Simulation summary

PBE+D3(BJ) gives ordered GaTe₀.₅Se₀.₂₅S₀.₂₅ (P3m1) (remark: doubtful: the gap is so narrow that the bands may be inverted) an electron effective mass of 0.11 m_e.

DFT-PBEsol gives silver diphosphide (P2₁/c) ((001) in-plane biaxial strain of +2%) (remark: doubtful) an electron effective mass of 0.35 m_e.

DFT-PBE predicts that ScInN2 (Pna21) has an electron effective mass of 0.50 m_e.

DFT-PBEsol gives GePSe3 (P21/c) an electron effective mass of 0.71 m_e.

DFT-r2SCAN gives K₆Si₂O₇ (P2₁/c) (under uniaxial strain of +2.4% in the [010] direction, other dimensions fixed) an electron effective mass of 0.48 m_e.

mBJ gives magnesium metagermanate (R32) ((112̄0) in-plane biaxial strain of +1.6%) an electron effective mass of 0.40 m_e.

PBE+D3 gives MgZnTe2 (P3m1) (+2.4% biaxial strain in the (0001) plane) an electron effective mass of 0.12 m_e.

DFT (LDA) predicts that GaAlAs2 (P3m1) has an electron effective mass of 0.07 m_e.

TPSS gives ordered Ga₀.₂₅Al₀.₇₅Sb (Cc) (remark: doubtful) an electron effective mass of 0.09 m_e.

vdW-DF2 predicts that YTaO4 (I-4m2) (remark: doubtful) has an electron effective mass of 0.51 m_e.

optB88-vdW predicts that SnPSe3 (C2/m) has an electron effective mass of 0.20 m_e.

PBE+D4 predicts that Al₂CS (R3m) has an electron effective mass of 0.33 m_e.